DFT results

We ran r²SCAN on triclinic Y₈Al₇VO₂₄ (space group P1̄, No. 2) and found that its volumetric mass density is 5.37 g cm⁻³, its decomposition energy (negative if stable) is 6 meV per atom and its cohesive energy (E_coh) is 6.86 eV/atom. When Y3C2 (space group P-3m1) is calculated with r²SCAN, the volumetric mass density is 4.54 g cm⁻³, the decomposition energy (negative if stable) is 11 meV per atom, the cohesive energy (E_coh) is 5.95 eV/atom and the DOS(EF) is 0.33 per eV per atom. When iridarsenite (iridium diarsenide) (space group P2₁/c, No. 14) is calculated with r²SCAN, the volumetric mass density is 10.73 g cm⁻³, the decomposition energy (negative if stable) is -116 meV per atom and the cohesive energy (E_coh) is 4.83 eV/atom. In experiments on it, the density is 10.92 g/cm³ (iridarsenite). We ran r²SCAN+rVV10 on LiCN5H2 (space group P21/c) and found that its volumetric mass density is 1.82 g cm⁻³, its decomposition energy (negative if stable) is 122 meV per atom and its cohesive energy (E_coh) is 4.45 eV/atom. We ran r²SCAN on rhombohedral FeCo₃Ni₃ (space group R3m, No. 160) and found that its volumetric mass density is 8.98 g cm⁻³, its decomposition energy (negative if stable) is 85 meV per atom, its cohesive energy (E_coh) is 4.68 eV/atom and its DOS(EF) is 0.79 per eV per atom. When hexagonal Tb₆CoBi₂ (space group P6̄2m, No. 189) is calculated with r²SCAN, the volumetric mass density is 9.43 g cm⁻³ and the DOS(EF) is 0.71 per eV per atom. We ran MS2 on ZnBeGe2N4 (space group I-4) and found that its volumetric mass density is 5.60 g cm⁻³. We ran r²SCAN+rVV10 on monoclinic Sc₄CNS₂ (space group P2/m, No. 10) and found that its volumetric mass density is 3.83 g cm⁻³, its decomposition energy (negative if stable) is 22 meV per atom, its cohesive energy (E_coh) is 6.34 eV/atom and its DOS(EF) is 0.24 per eV per atom. We ran r²SCAN+D4 on orthorhombic LaSe₂S (space group Cmcm, No. 63) and found that its volumetric mass density is 5.62 g cm⁻³, its decomposition energy (negative if stable) is 41 meV per atom and its DOS(EF) is 0.17 per eV per atom. We ran r²SCAN on orthorhombic NaCdAsO₄ (space group Pnma, No. 62) and found that its volumetric mass density is 4.75 g cm⁻³, its decomposition energy (negative if stable) is -55 meV per atom and its cohesive energy (E_coh) is 3.99 eV/atom. We ran r²SCANh on monoclinic Cu₈In₇VSe₈S₈ (space group C2, No. 5) and found that its volumetric mass density is 5.20 g cm⁻³ and its decomposition energy (negative if stable) is 28 meV per atom. When hexagonal SrAg₂In₃ (space group P6/mmm, No. 191) is calculated with r²SCAN, the volumetric mass density is 7.30 g cm⁻³, the decomposition energy (negative if stable) is 33 meV per atom, the cohesive energy (E_coh) is 2.77 eV/atom and the DOS(EF) is 0.30 per eV per atom. We ran r²SCAN+rVV10 on hexagonal mercury sulfide (space group P6₃mc, No. 186) and found that its volumetric mass density is 7.54 g cm⁻³, its decomposition energy (negative if stable) is 43 meV per atom and its cohesive energy (E_coh) is 2.11 eV/atom. Measurements on HgS (phase not stated) find a density of 7.73 g/cm³ and a cohesive energy of 398.3 kJ/mol (enthalpy of atomisation at 298 K). We ran r²SCAN on Sc5C2Br9 (space group P-1) and found that its volumetric mass density is 3.79 g cm⁻³, its decomposition energy (negative if stable) is 71 meV per atom and its cohesive energy (E_coh) is 4.58 eV/atom. When monoclinic Bi₄O₄Se₃ (space group Cm, No. 8) is calculated with r²SCAN+rVV10, the volumetric mass density is 8.81 g cm⁻³ and the cohesive energy (E_coh) is 3.66 eV/atom. We ran r²SCAN+rVV10 on trigonal Li₄MgAl (space group P3m1, No. 156) and found that its volumetric mass density is 1.19 g cm⁻³, its decomposition energy (negative if stable) is 17 meV per atom, its cohesive energy (E_coh) is 2.09 eV/atom and its DOS(EF) is 0.37 per eV per atom.